DFT results

crystal	space group	method	cell volume per atom [Å3/atom]
Al2Zn5Co6	#194	PBE	13.0